Formula	Space group	Case	Functional	Result
A-type dipraseodymium trioxide	-	-4.5% uniaxial strain along [1-100], other dimensions held	GGA-PBE	mean distance to the nearest neighbour 2.319 Å; shortest distance from Pr to its first shell of neighbours 2.263 Å; longest distance from Pr to its first shell of neighbours 2.641 Å
trigonal hafnium titanium oxide (Hf2TiO6)	No. 164	on the lattice of Hf2ZrO6	GGA-PBEsol	mean distance to the nearest neighbour 2.144 Å; mean distance from the Ti site to its 8 nearest neighbours 2.138 Å
tetragonal ordered Hf0.4Zr0.4Ti0.2N	No. 107	+1.2% shear strain between [001] and [110]	LDA	mean distance to the nearest neighbour 2.176 Å; shortest distance from Zr to its first shell of neighbours 2.163 Å; longest distance from Zr to its first shell of neighbours 2.307 Å
Ba2BiTaO6	Pmm2	on the lattice of Pb2BiTaO6	rVV10	mean distance to the nearest neighbour 2.137 Å; mean distance from the Ba site to its 6 nearest neighbours 2.785 Å
monoclinic ordered PbHg0.5Zn0.5S2	No. 8	on the lattice of Cd2HgZnS4	GGA-PBEsol	mean distance to the nearest neighbour 2.473 Å; mean distance from the Pb site to its first shell of neighbours 2.824 Å
rhombohedral lanthanum cobalt nickel selenide (La2CoNiSe6)	No. 148	+3% shear strain between [1-100] and [0001]	GGA-PBE	mean distance to the nearest neighbour 2.570 Å; shortest distance from Ni to its first shell of neighbours 2.478 Å; longest distance from Ni to its first shell of neighbours 2.540 Å
ThFe2	Fd-3m	on the lattice of ThOs2	GGA-PBEsol	mean distance to the nearest neighbour 2.856 Å; mean distance from the Fe site to its 6 nearest neighbours 2.700 Å
rhombohedral ordered Mg0.5Zn0.5O	No. 160	+1.6% biaxial strain in the (0001) plane, other dimensions held	GGA-PBEsol	mean distance to the nearest neighbour 1.988 Å; shortest distance from O to its first shell of neighbours 1.985 Å; longest distance from O to its first shell of neighbours 2.008 Å
Ba2FeVO6	Pmm2	-4.5% biaxial strain in the (100) plane, other dimensions held	GGA-PBEsol	mean distance to the nearest neighbour 2.038 Å; shortest distance from V to its first shell of neighbours 1.849 Å; longest distance from V to its first shell of neighbours 1.923 Å
trigonal H2CoO2	No. 164	-1.5% biaxial strain in the (0001) plane, other dimensions held	r2SCAN+rVV10	mean distance to the nearest neighbour 1.189 Å; shortest distance from O to its first shell of neighbours 0.968 Å; longest distance from O to its first shell of neighbours 0.968 Å
C49 titanium disilicide	-	+1.5% biaxial strain in the (001) plane, other dimensions held	GGA-PBEsol	mean distance to the nearest neighbour 2.503 Å; shortest distance from Si to its first shell of neighbours 2.402 Å; longest distance from Si to its first shell of neighbours 3.138 Å
rhombohedral scandium aluminum nitride (Sc4Al3N7)	No. 166	+2% biaxial strain in the (0001) plane, other dimensions held	r²SCAN	mean distance to the nearest neighbour 2.173 Å; shortest distance from Al to its first shell of neighbours 2.123 Å; longest distance from Al to its first shell of neighbours 2.143 Å